Simulation summary

We ran PBEsol on HSE06 geometries on a Pt-for-Si substitution (Pt(Si)) in alpha-quartz silicon(IV) oxide (P3221) (charge +1, spin 1/2, about C2 symmetry, nucleus: Si with 4 O at 1.60 to 1.62 Å, 5.63 Å from the atom with the most spin, mean of 2 alike) (remark: the ground state is unsure; the isotropic part lacks core polarization) and found that its ²⁹Si Fermi contact term is 0.80 MHz and its silicon-29 dipolar hyperfine coupling constant (A∥ − A_iso)/2 is -0.15 MHz.
When the aqueous cleavage of the Si-Ge bond of Si(OSiH3)2(GeH3)-GeH3 (a cluster model of SiGe under its native oxide) by F⁻ (3 further explicit waters, etchant at 1 mol/L, associative path) is calculated with PBE0-D3(BJ)/SMD//B3LYP-D4 (remark: this method missed its lab check; rough, as its top isn't a saddle; ωB97M-V's barriers for Ge and SiGe are far above those from measured etch rates), the Gibbs energy of activation at 25 °C taken as the largest increase from the reactants or any preceding minimum is 51.7 kJ/mol and the lg(k/s⁻¹) per bond from Eyring theory at 25 °C and c(etchant) = 1 mol/L is 3.7.
When a neutral N atom interacting with a neutral Zr atom in vacuum (lowest electronic state found, positive if the Zr end is positive) is calculated with scalar-relativistic r2SCAN, the permanent dipole moment (PDM) at R = 0.15 Å is 0.91 D, the permanent dipole moment (PDM) at R = 0.2 Å is 0.86 D, the permanent dipole moment (PDM) at R = 0.25 Å is -0.12 D, the permanent dipole moment (PDM) at R = 0.3 Å is -0.03 D, the permanent dipole moment (PDM) at R = 0.35 Å is 0.30 D and the permanent dipole moment (PDM) at R = 0.4 Å is 0.57 D.
When the gas-phase dissociative ionization e⁻ + V(O)Me2 → VMe2 + O⁺ + 2 e⁻ is calculated with PBE0-D3(BJ)//ωB97X-D3(BJ) (remark: not checked against measurements), the thermochemical onset at 0 K is 20.06 eV.
When Zr on W's site beside an adatom of H in free-standing monolayer 2H-WS2 is calculated with rev-vdW-DF2 (remark: the same atoms are lower as another defect; such values missed their lab check), the E(0/-) - E_VBM is 0.61 eV, the E_CBM - E(0/-) is 1.25 eV and the ε(0/-1) vs. vacuum is -5.32 eV.
We ran PBEsol on rescaled r2SCAN geometries on vacancy-trapped carbon in cubic molybdenum (Im-3m) (remark: not checked against measurements) and found that its common logarithm of the vacancy content per matrix atom that puts half of the C in C–vacancy complexes at 100 °C is -22.6, its common logarithm of the vacancy content per matrix atom that puts half of the C in C–vacancy complexes at 400 °C is -12.7 and its common logarithm of the vacancy content per matrix atom that puts half of the C in C–vacancy complexes at 800 °C is -8.1.
When gaseous Zr(NH2) (name: amidozirconium) is calculated with B2GP-PLYP-D3(BJ)//ωB97X-D3(BJ) (remark: not checked against measurements; a ground state's spin is unsure; spin-contaminated), the IP_vert is 6.02 eV, the adiabatic IE is 6.01 eV and the adiabatic electron affinity (EA_a) is 0.40 eV.
We ran r2SCAN+rVV10 on the reaction [C4H7O]* + Ru(dmbd)(CO)3 → [C4H7O]Ru(dmbd)(CO)2* + CO (Ru(dmbd)(CO)3 = tricarbonyl(2,3-dimethylbutadiene)ruthenium) at a full inhibitor layer of butanal (bound by butanal → C4H7O* + ½ H2; 3.8 per nm²), less one molecule per cell, on bare Ru(0001) (1.57 nm² cell) (remark: a spectator ligand has slipped on or left its metal) and found that its Ru–O distance between the reacting atoms in the transition state is 2.19 Å and its Ru–C distance between the reacting atoms in the transition state is 2.99 Å.
We ran rev-vdW-DF2 on CF3CO adsorbed on Rh(111) precovered with 4.0 N per nm² (1.01 nm² cell) (remark: this method missed its lab check on clean surfaces) and found that its ΔE_form (ref. H2O(g), CH4(g), HF(g), H2(g)) is 3.86 eV and its change in adsorption energy relative to the clean surface (positive = weaker binding) is 0.23 eV.
We ran DFT (LDA) on TiO2 in the rutile structure ((110) film at +0.5% biaxial strain, space group Imma, the ideal rutile cell's axes a ≤ b) (remark: the same calculation in PBEsol on the r2SCAN+rVV10 structure missed its lab check; its symmetry isn't settled) and found that its high-frequency dielectric constant along a is 7.43, its electronic dielectric constant ε∞ along b is 7.43 and its high-frequency dielectric constant along c is 8.89.
When a surface N atom (bonded to 3 Al, and to B of the adsorbate; level with the adsorbate-free surface's top heavy atom) beside reacted BCl3 (split into BCl2 (on Al and N) and Cl (on Al)) on AlN(10-10) (clean surface) (coverage 1.08 per nm²) is calculated with r2SCAN on r2SCAN+rVV10 geometries (remark: other products may be lower), the Bader charge on N in the ground state is -2.34 e and the Bader charge on N in the core-hole state, including the charge of the hole is -1.77 e.
When trichloro(cyclopentadienyl)hafnium adsorbed on hydroxylated m-ZrO2(-111) surface (4.5 bridging OH/nm²) (1.33 nm² cell) is calculated with r2SCAN+rVV10 (remark: includes a rearrangement of the surface), the adsorption-induced dipole moment per cell, positive if its positive end points away from the surface is -0.09 e Å, the zero-point energy correction to the adsorption energy is 0.03 eV and the adsorption entropy from harmonic vibrational frequencies at 250 °C and 1 bar is -212 J/(mol K).
We ran r2SCAN+rVV10 on the reaction GeH3* → GeH* + H2(g) (elimination from an adsorbed fragment; the group's H leaves with one of its own H atoms) at the two atoms of one dimer (Ge-GeH3 and Ge-H) on Ge(001)-(2×1):H surface, apart from the reacting sites (2.56 nm² cell) (remark: the surface rearranged as it relaxed) and found that its transition-state interatomic distance of the H–H bond made in the reaction is 1.23 Å, its TS bond length of the shorter of the two Ge–H bonds that are cleaved is 1.64 Å, its R(Ge-H) in the transition-state geometry, longer of the two bonds broken is 1.76 Å and its lower bound on the size of the imaginary frequency along the reaction coordinate at the TS is 934 1/cm.
We ran HSE06 on r2SCAN+rVV10 geometries on a 5-layer stack of MoS2 in AbA BcB CaC AcA CaC stacking (sites lettered from the bottom, anions in capitals) (remark: not checked against measurements) and found that its V_2 − V_1 (mean electrostatic potential at each layer's atoms, layers numbered from the bottom) is -43.6 mV, its V_3 − V_2 (mean electrostatic potential at each layer's atoms, layers numbered from the bottom) is -52.0 mV, its V_4 − V_3 (mean electrostatic potential at each layer's atoms, layers numbered from the bottom) is -1.3 mV and its V_5 − V_4 (mean electrostatic potential at each layer's atoms, layers numbered from the bottom) is -6.5 mV.
We ran harmonic transition-state theory on r2SCAN+rVV10//rev-vdW-DF2 on the decomposition of adsorbed Rh(CH3C(CH2)CH3)(CO)2 to adsorbed Rh(CO)2 and CH3C(CH2)CH3 species on the Al/Rh-terminated (110) surface of RhAl (remark: the same calculation in rev-vdW-DF2 missed its lab check on barriers) and found that its log10 of the forward rate constant in s⁻¹ at 200 °C is 7.2, its log10 of the forward rate constant in s⁻¹ at 300 °C is 8.4, its log10 of the forward rate constant in s⁻¹ at 400 °C is 9.3 and its 300 °C reverse rate constant per site at unit coverages, log10(k/s⁻¹) is 9.2.
We ran DFT (r2SCAN) on a Zn atom (neighbours O at 1.90, 1.94 and 2.04 Å; nearest metal Ga at 2.87 Å; 1.99 Å from the defect) at an O vacancy (charge +1; the missing O was bonded to 1 In, 1 Ga and 2 Zn; nearest metals Ga at 1.8 Å, Zn at 2.0 Å, In at 2.5 Å, Zn at 2.6 Å and Ga at 3.2 Å) in amorphous In-Ga-Zn oxide (In:Ga:Zn = 1:1:4) (remark: not checked against measurements; a learned potential made the glass; the isotropic part lacks core polarization; this form is never the stable one in HSE06) and found that its ⁶⁷Zn Fermi contact coupling constant is 62.5 MHz, its smallest-magnitude principal value of the ⁶⁷Zn hyperfine tensor is 53.5 MHz, its principal ⁶⁷Zn hyperfine coupling constant of intermediate magnitude is 57.6 MHz and its largest-magnitude principal value of the ⁶⁷Zn hyperfine tensor is 76.4 MHz.